crystal & space group & case & functional & remark & result \\
\hline
B-niobia & C2/c & Co$_{Nb}$ center, dopant-favourable growth limit, (Δμ_Co, Δμ_Nb) = (-1.77, -7.36) eV with respect to the elements & r2SCAN with HSE06 band edges & not checked against measurements & formation energy at the VBM for charge state +5 -1.95 eV; formation energy at the VBM for charge state +4 -0.95 eV; formation energy at the VBM for charge state +3 -0.25 eV; formation energy at the VBM for charge state +2 1.07 eV; formation energy at the VBM for charge state +1 2.08 eV; formation energy at the VBM for charge state 0 3.26 eV \\
ordered ZnSe$_{0.25}$S$_{0.75}$ & P$\bar{4}$3m & Sn$_{S}$ center, ordered compound, μ$_{i}$ set to the pure elements & HSE & not checked against measurements & formation energy at the VBM for charge state -1 6.97 eV; formation energy at the VBM for charge state -2 9.78 eV \\
rock-salt lead(II) selenide & - & Al$_{i}$ center, with Δμ_Al = 0 eV relative to the elemental phase & r2SCAN+rVV10 with HSE06 band edges & a lower state may be missing; not checked against measurements & formation energy at the VBM for charge state +3 -0.88 eV; formation energy with the Fermi level at midgap 0.20 eV \\
cubic perovskite strontium titanium oxide & - & P$_{O}$ center, dopant-favourable growth limit, (Δμ_P, Δμ_O) = (-0.27, -4.2) eV with respect to the elements & r2SCAN with HSE06 band edges & not checked against measurements & formation energy at the VBM for charge state +2 -1.21 eV; formation energy at the VBM for charge state +1 1.01 eV \\
AlSb & F-43m & Ag on Al's site, in the growth that favours it most, with chemical potentials relative to the elements of 0 eV for Ag and -0.48 eV for Al & r2SCAN+rVV10 with HSE06 band edges & not checked against measurements & formation energy at the VBM for charge state 0 1.88 eV; formation energy at the VBM for charge state -1 2.40 eV; formation energy at the VBM for charge state -2 3.08 eV; formation energy with the Fermi level at midgap 1.32 eV \\
Si2CN4 & Aea2 & Pd on Si's site, with chemical potentials relative to the elements of 0 eV for Pd and -2.98 eV for Si & r2SCAN with HSE06 band edges & the host itself is unstable; the chemical potentials are unsure; not converged with the cell's size; not checked against measurements & formation energy at the VBM for charge state +1 4.45 eV; formation energy at the VBM for charge state 0 5.18 eV; formation energy at the VBM for charge state -1 7.03 eV; formation energy at the VBM for charge state -2 10.30 eV; formation energy with the Fermi level at midgap 4.15 eV \\
β-gallia & - & S$_{O}$ center, Wyckoff 4i, first shell of 3 Ga, mean neighbour distance 1.91 Å, at the chemical-potential limit most favourable to the defect (S: 0 eV, O: -2.13 eV, zero = pure element) & r2SCAN with HSE06 band edges & a lower state may be missing; not checked against measurements & formation energy at the VBM for charge state 0 1.22 eV; formation energy with the Fermi level at midgap 1.22 eV \\
ordered Mg$_{0.75}$Cd$_{0.25}$Te & P$\bar{4}$3m & Sn$_{Te}$ center, ordered alloy, under the most favorable growth conditions for the defect, Δμ_Sn = 0 eV and Δμ_Te = -1.03 eV relative to the elemental phases & r2SCAN+rVV10 with HSE06 band edges & an unsure finite-size correction; not checked against measurements & formation energy at the VBM for charge state +4 -0.07 eV \\
ordered Ga$_{0.25}$Al$_{0.75}$P & P$\bar{4}$3m & I$_{P}$ center, ordered alloy, under the most favorable growth conditions for the defect, Δμ_I = -1.06 eV and Δμ_P = -1.05 eV relative to the elemental phases & r2SCAN with HSE06 band edges & not converged with the cell's size; not checked against measurements & formation energy at the VBM for charge state +2 -0.25 eV; formation energy at the VBM for charge state +1 1.68 eV; formation energy at the VBM for charge state 0 3.37 eV; formation energy with the Fermi level at midgap 2.06 eV \\
stibnite antimony(III) sulfide & - & H$_{i}$ center, optimal growth conditions for doping, H at -0.71 eV on a chemical-potential scale where the pure element is 0 & r2SCAN+rVV10 with HSE06 band edges & a lower state may be missing; not checked against measurements & formation energy at the VBM for charge state +1 -0.08 eV; formation energy at the VBM for charge state -1 2.48 eV; formation energy with the Fermi level at midgap 0.84 eV \\
ordered In$_{0.5}$Al$_{0.5}$P & P$\bar{4}$m2 & Ar$_{i}$ center, optimal growth conditions for doping, Ar at 0 eV on a chemical-potential scale where the pure element is 0 & r2SCAN with HSE06 band edges & a lower state may be missing; not checked against measurements & formation energy at the VBM for charge state +2 3.59 eV; formation energy at the VBM for charge state +1 4.21 eV; formation energy at the VBM for charge state 0 4.71 eV; formation energy with the Fermi level at midgap 4.71 eV \\
ordered AlSb$_{0.75}$As$_{0.25}$ & P$\bar{4}$3m & F$_{Sb}$ center, ordered alloy, under the most favorable growth conditions for the defect, Δμ_F = -5.22 eV and Δμ_Sb = -0.48 eV relative to the elemental phases & r2SCAN+rVV10 with HSE06 band edges & not checked against measurements & formation energy at the VBM for charge state +2 2.06 eV; formation energy at the VBM for charge state +1 2.50 eV; formation energy at the VBM for charge state 0 2.65 eV; formation energy at the VBM for charge state -1 4.10 eV; formation energy at the VBM for charge state -2 5.42 eV; formation energy with the Fermi level at midgap 2.65 eV \\